Compound & System & Theory & Intrinsic atomic orbital charge on W [e] & Mean intrinsic atomic orbital charge per F ligand [e] & Mean intrinsic atomic orbital charge per water ligand [e] & Mean intrinsic atomic orbital charge per hydroxide ligand [e] & Intrinsic atomic orbital charge on the most positive H [e] & Spin population on W \\
\hline
[WF2(OH)2(H2O)2] dissolved in water & distorted octahedral, triplet & ωB97M-V/SMD//B3LYP-D4 with no outer waters & 1.81 & -0.64 & 0.18 & -0.45 & 0.445 & 1.84 \\